Simulation summary

RbLaPdO<sub>3</sub> (C2/m, No. 12); DFT-r2SCAN; VB1–VB2 splitting at the VBM 0.17 eV; minimum interband spacing to the next-higher band over near-edge electron states 0.11 eV; smallest separation ΔE<sub>min</sub> to the next band for near-edge hole states 0.10 eV
CsMnSb (P4/nmm, No. 129); r2SCAN+rVV10; VB1–VB2 splitting at the VBM 0.00 eV; minimum interband spacing to the next-higher band over near-edge electron states 0.03 eV; smallest separation ΔE<sub>min</sub> to the next band for near-edge hole states 0.00 eV
Rb<sub>2</sub>SnBr<sub>4</sub> (Cmce, No. 64); r2SCAN+rVV10; VB1–VB2 splitting at the VBM 1.83 eV; minimum interband spacing to the next-higher band over near-edge electron states 0.28 eV; smallest separation ΔE<sub>min</sub> to the next band for near-edge hole states 1.69 eV; mean effective mass m* of the heavier charge carrier 0.34 m₀
NaTi<sub>2</sub>N<sub>3</sub> (I4/mmm, No. 139); DFT-r2SCAN; VB1–VB2 splitting at the VBM 0.00 eV; minimum interband spacing to the next-higher band over near-edge electron states 2.24 eV; smallest separation ΔE<sub>min</sub> to the next band for near-edge hole states 0.00 eV; mean effective mass m* of the heavier charge carrier 0.66 m₀
GaSbSe (P3m1, No. 156); r2SCAN+rVV10; VB1–VB2 splitting at the VBM 0.00 eV; minimum interband spacing to the next-higher band over near-edge electron states 0.96 eV; smallest separation ΔE<sub>min</sub> to the next band for near-edge hole states 0.00 eV; mean effective mass m* of the heavier charge carrier 0.34 m₀; contrast between electron and hole directions 10.7
KCaICl<sub>2</sub> (Cmcm, No. 63); r2SCAN+rVV10; VB1–VB2 splitting at the VBM 0.11 eV; minimum interband spacing to the next-higher band over near-edge electron states 0.03 eV; smallest separation ΔE<sub>min</sub> to the next band for near-edge hole states 0.00 eV; abs(E<sub>c</sub>↑ − E<sub>c</sub>↓) 0.00 eV; absolute VBM offset between spin channels 0.00 eV; mean effective mass m* of the heavier charge carrier 1.05 m₀
Cs2MnTe2 (Ibam); r2SCAN+rVV10; VB1–VB2 splitting at the VBM 0.13 eV; minimum interband spacing to the next-higher band over near-edge electron states 0.10 eV; smallest separation ΔE<sub>min</sub> to the next band for near-edge hole states 0.05 eV
NaSnI3 (Imm2); r2SCAN+rVV10; VB1–VB2 splitting at the VBM 1.17 eV; minimum interband spacing to the next-higher band over near-edge electron states 1.41 eV; smallest separation ΔE<sub>min</sub> to the next band for near-edge hole states 1.03 eV
inverse spinel zinc orthostannate (Imma, No. 74); DFT-r2SCAN; VB1–VB2 splitting at the VBM 0.31 eV; minimum interband spacing to the next-higher band over near-edge electron states 3.32 eV; smallest separation ΔE<sub>min</sub> to the next band for near-edge hole states 0.23 eV
GaSeBr (Pnma, No. 62); r2SCAN+rVV10; VB1–VB2 splitting at the VBM 0.01 eV; minimum interband spacing to the next-higher band over near-edge electron states 0.41 eV; smallest separation ΔE<sub>min</sub> to the next band for near-edge hole states 0.00 eV; average in-plane electron effective mass 0.28 m₀
CdSn9Sb2O24 (P2); DFT-r2SCAN; VB1–VB2 splitting at the VBM 0.28 eV; minimum interband spacing to the next-higher band over near-edge electron states 1.02 eV; smallest separation ΔE<sub>min</sub> to the next band for near-edge hole states 0.06 eV; abs(E<sub>c</sub>↑ − E<sub>c</sub>↓) 0.00 eV; absolute VBM offset between spin channels 0.00 eV
TlCa<sub>2</sub>Nb<sub>3</sub>O<sub>10</sub> (P2<sub>1</sub>/c, No. 14); DFT-r2SCAN; VB1–VB2 splitting at the VBM 0.00 eV; minimum interband spacing to the next-higher band over near-edge electron states 0.40 eV; smallest separation ΔE<sub>min</sub> to the next band for near-edge hole states 0.00 eV; abs(E<sub>c</sub>↑ − E<sub>c</sub>↓) 0.00 eV; absolute VBM offset between spin channels 0.00 eV
CsSn<sub>2</sub>Br<sub>5</sub> (I4/mcm, No. 140); DFT-r2SCAN; VB1–VB2 splitting at the VBM 0.25 eV; heavier-to-lighter carrier mean effective mass ratio 7.62; mean effective mass m* of the heavier charge carrier 3.47 m₀
BaPtV<sub>2</sub>O<sub>8</sub> (C2/m, No. 12); DFT-r2SCAN; VB1–VB2 splitting at the VBM 0.48 eV; minimum interband spacing to the next-higher band over near-edge electron states 0.22 eV; smallest separation ΔE<sub>min</sub> to the next band for near-edge hole states 0.33 eV
Ca<sub>2</sub>Ga<sub>2</sub>O<sub>5</sub> (Ima2, No. 46); DFT-r2SCAN; VB1–VB2 splitting at the VBM 0.45 eV; minimum interband spacing to the next-higher band over near-edge electron states 2.41 eV; smallest separation ΔE<sub>min</sub> to the next band for near-edge hole states 0.38 eV; abs(E<sub>c</sub>↑ − E<sub>c</sub>↓) 0.00 eV; absolute VBM offset between spin channels 0.00 eV
K2Ga2As2O7 (Imm2); DFT-r2SCAN; VB1–VB2 splitting at the VBM 0.73 eV; minimum interband spacing to the next-higher band over near-edge electron states 0.88 eV; smallest separation ΔE<sub>min</sub> to the next band for near-edge hole states 0.55 eV; abs(E<sub>c</sub>↑ − E<sub>c</sub>↓) 0.00 eV; absolute VBM offset between spin channels 0.00 eV
In<sub>3</sub>Si<sub>2</sub>H<sub>2</sub>S<sub>3</sub> (P2<sub>1</sub>/m, No. 11); r2SCAN+rVV10; VB1–VB2 splitting at the VBM 0.00 eV; minimum interband spacing to the next-higher band over near-edge electron states 0.11 eV; smallest separation ΔE<sub>min</sub> to the next band for near-edge hole states 0.00 eV; abs(E<sub>c</sub>↑ − E<sub>c</sub>↓) 0.00 eV; absolute VBM offset between spin channels 0.00 eV; average in-plane m<sub>h</sub>* 0.25 m₀
MgIn<sub>2</sub>Te<sub>3</sub>I<sub>2</sub> (P3m1, No. 156); r2SCAN+rVV10; VB1–VB2 splitting at the VBM 0.66 eV; minimum interband spacing to the next-higher band over near-edge electron states 0.33 eV; smallest separation ΔE<sub>min</sub> to the next band for near-edge hole states 0.03 eV; average in-plane electron effective mass 0.40 m₀
Ca2InTe2I3 (P3m1); r2SCAN+rVV10; VB1–VB2 splitting at the VBM 0.00 eV; minimum interband spacing to the next-higher band over near-edge electron states 2.34 eV; smallest separation ΔE<sub>min</sub> to the next band for near-edge hole states 0.00 eV; average in-plane electron effective mass 0.18 m₀
ZnIn<sub>4</sub>SeS<sub>4</sub> (R3m, No. 160); r2SCAN+rVV10; VB1–VB2 splitting at the VBM 0.00 eV; minimum interband spacing to the next-higher band over near-edge electron states 0.91 eV; smallest separation ΔE<sub>min</sub> to the next band for near-edge hole states 0.00 eV; mean effective mass m* of the heavier charge carrier 0.67 m₀; contrast between electron and hole directions 13.7
CrCl<sub>2</sub> (chromium(II) chloride) (Pnnm, No. 58); r2SCAN+rVV10; VB1–VB2 splitting at the VBM 0.34 eV; minimum interband spacing to the next-higher band over near-edge electron states 0.00 eV; smallest separation ΔE<sub>min</sub> to the next band for near-edge hole states 0.00 eV
alpha-SnO (P4/nmm); a calculation of effective masses (r2SCAN on HSE06's structure, without spin-orbit coupling) (remark: or more); VB1–VB2 splitting at the VBM 3.00 eV; smallest separation ΔE<sub>min</sub> to the next band for near-edge hole states 3.00 eV
HfZrSeS<sub>5</sub> (Pm, No. 6); r2SCAN+rVV10; VB1–VB2 splitting at the VBM 0.22 eV; minimum interband spacing to the next-higher band over near-edge electron states 0.60 eV; smallest separation ΔE<sub>min</sub> to the next band for near-edge hole states 0.03 eV; average in-plane electron effective mass 0.16 m₀
Ba2HfS4 (I4/mmm); r2SCAN+rVV10; VB1–VB2 splitting at the VBM 0.16 eV; minimum interband spacing to the next-higher band over near-edge electron states 0.93 eV; smallest separation ΔE<sub>min</sub> to the next band for near-edge hole states 0.08 eV
Zn<sub>2</sub>P<sub>2</sub>Se<sub>6</sub> (zinc phosphorus triselenide) (R-3, No. 148); r2SCAN+rVV10; VB1–VB2 splitting at the VBM 0.64 eV; minimum interband spacing to the next-higher band over near-edge electron states 0.80 eV; smallest separation ΔE<sub>min</sub> to the next band for near-edge hole states 0.39 eV
Rb<sub>2</sub>AgPdCl<sub>5</sub> (Cmmm, No. 65); a calculation of effective masses (r2SCAN on HSE06's structure, without spin-orbit coupling); VB1–VB2 splitting at the VBM 0.77 eV; minimum interband spacing to the next-higher band over near-edge electron states 1.57 eV; smallest separation ΔE<sub>min</sub> to the next band for near-edge hole states 0.62 eV; heavier of the conduction- and valence-band density-of-states masses with the r²SCAN functional 8.35 m₀